Formula, Space group, Case, Functional, Result
ZrCuNaS3, No. 63, conduction electrons, HSE06 with spin–orbit coupling, peak τ-scaled power factor σS²/τ at 300 K 18 ×10¹⁰ W/(m K² s); peak τ-scaled power factor σS²/τ at 600 K 40 ×10¹⁰ W/(m K² s); peak τ-scaled power factor σS²/τ at 900 K 54 ×10¹⁰ W/(m K² s)
Ca4HoO(BO3)3, Cm, -, DFT (r2SCAN), electron Fröhlich parameter αe 2.89; electron polaron binding energy 185 meV; polaron mass for electrons 1.2 m0; hole Fröhlich coupling constant 6.74; effective longitudinal optical phonon frequency 61 meV